Calculated properties

Q: What does r2SCAN+rVV10 give for Y2PdTe (space group R3m)?
A: The interband ε2 (0.5 eV) is 33, the interband ε2 (0.75 eV) is 34, the interband ε2 (1 eV) is 22, the interband ε2 (1.25 eV) is 24, the interband ε2 (1.5 eV) is 16 and the interband ε2 (2 eV) is 6.5.

Q: What does r²SCAN give for ScZrRuRh (space group P4mm)?
A: The mean Bader basin volume (Sc) is 10.2 Å³, the mean Bader basin volume (Zr) is 12.9 Å³, the mean Bader basin volume (Ru) is 22.4 Å³ and the mean Bader basin volume (Rh) is 22.4 Å³.

Q: What does r2SCAN+rVV10 give for YInS3 (space group Ama2)?
A: The hole mass (along b) is 0.63 m_e, the hole mass (along a) is 1.7 m_e and the hole mass (along c) is 3.3 m_e.

Task: estimate the r²SCAN result for La6Si2Bi (space group Immm).
Answer: volume 31.4 Å³ per atom

Task: estimate the r2SCAN+rVV10 result for CuAu-type NaBi.
Answer: electrons per atom (filled shells, Bi 6s) 1.9, band centre from the Fermi level (filled shells, Bi 6s) -10.60 eV, electrons per atom (filled shells, Bi 6p) 3.7 and band centre from the Fermi level (filled shells, Bi 6p) -2.12 eV

Q: What does HSE06 give for CaFe2(PO4)2 (space group C2/c)?
A: The sizes of the largest moments within atomic spheres (Fe) is 3.46 μB.

Q: What does r²SCAN give for TiV2Pd8 (space group C2/m)?
A: The mean Bader charge (Ti) is 1.58 e, the mean Bader charge (V) is 1.18 e and the mean Bader charge (Pd) is -0.49 e.

Q: What does r2SCAN+rVV10 give for Na2AgPmBr6 (space group R3)?
A: The electron mass (in the ab plane) is 1.0 m_e and the electron mass (along c) is 0.98 m_e.

Q: What does r2SCAN+rVV10 give for K2PbCdCl6 (space group P4mm)?
A: The distance to the next valence band is 1.20 eV.

Q: What does r2SCAN shifted to the HSE06 gap give for K3TcO3 (space group Cmcm)?
A: The onset of direct absorption at 1 per μm is 3.21 eV, the calculated onset above band gap is 0.07 eV, the onset of direct absorption at 10 per μm is 3.43 eV, the direct absorption at 589 nm is 0.00 per μm and the efficiency of an ideal solar cell 0.5 μm thick by direct absorption is 1.8 %.

Q: What does r²SCAN give for cubic perovskite SrNbO3 (space group Pm-3m)?
A: The interband ε2 (0.5 eV) is 1.1, the interband ε2 (0.75 eV) is 0.29, the interband ε2 (1 eV) is 0.12, the interband ε2 (1.25 eV) is 0.05, the interband ε2 (1.5 eV) is 0.02 and the interband ε2 (2 eV) is 0.00.

Q: What does r²SCAN give for NiPd6Sn (space group P4/mmm)?
A: The magnetic moment is 0.00 μB per atom.

Task: estimate the r²SCAN result for LaScCu10 (space group Pmmm).
Answer: states at the Fermi level per eV per atom of its element (La 5d) 1.13, states at the Fermi level per eV per atom of its element (La 4f) 0.097, states at the Fermi level per eV per atom of its element (Sc 3d) 1.20 and states at the Fermi level per eV per atom of its element (Cu 3d) 0.14

Q: What does r²SCAN give for La2Ni2In (space group P4/mbm)?
A: The electrons per atom (filled shells, In 5s) is 1.2, the band centre from the Fermi level (filled shells, In 5s) is -5.58 eV, the electrons per atom (filled shells, In 5p) is 2.1 and the band centre from the Fermi level (filled shells, In 5p) is -1.89 eV.

Q: What does r²SCAN give for Ba4GaSi3 (space group Pmm2)?
A: The resistivity times mean free path along worst axis is 264 ×10⁻¹⁶ Ω m² and the spin polarisation of current is -1 %.

Q: What does r2SCAN+U give for CsBa2Cr2F11 (space group I4/mmm)?
A: The elastic constant (C11) is 53.1 GPa, the elastic constant (C12) is 29.0 GPa, the elastic constant (C13) is 39.8 GPa, the elastic constant (C33) is 79.9 GPa, the elastic constant (C44) is 18.8 GPa and the elastic constant (C66) is 25.4 GPa.